DFT results

CsRbAu$_{2}$Hg$_{2}$ [P$\bar{3}$m1] by r2SCAN meta-GGA -> absolute value of the nuclear quadrupole coupling constant of rubidium 3.04 MHz, highest-frequency Rb NQR line 1.52 MHz
KCr(CO3)(PO4) [P21] by r2SCAN+U -> depth of the opposite-spin VBM below the overall VBM 0.47 eV, opposite-spin conduction band edge above the CBM 1.74 eV
YZn$_{17}$Al [R3m] by r2SCAN meta-GGA -> volume 15.4 A^3/atom
Sr$_{2}$Au$_{5}$Ga$_{4}$ [Fmmm] by r2SCAN meta-GGA -> intensity reflection coefficient at 450 nm 54 %, intensity reflection coefficient at 550 nm 62 %, intensity reflection coefficient at 633 nm 66 %, intensity reflection coefficient at 650 nm 67 %
MnTa$_{2}$O$_{6}$ [P$\bar{3}$1m] by r2SCAN+U -> splitting between the top valence band and the next same-spin band 0.02 eV
Ba$_{3}$ThS$_{7}$ [Imm2] by r2SCAN+rVV10 -> Bader partial charge averaged over Ba sites 1.48 e, Bader partial charge averaged over Th sites 2.35 e, Bader partial charge averaged over S sites -0.97 e
Ba2CoF6 [P-1] by r2SCAN+U -> Curie temperature 38 K, mean-field transition temperature T$_{MF}$ 92 K, Curie–Weiss θ -93 K, magnon bandwidth W 16 meV
TbErI$_{6}$ [C2] by r2SCAN+rVV10 -> in-plane electron effective mass 0.72 mₑ, density of states effective mass for electrons 1.0 mₑ, N$_{c}$ at 300 K 2.6e+19 cm^-3, energy distance from the lowest conduction band to the next 0.21 eV, hole mass 1.3 mₑ, in-plane hole mass 2.3 mₑ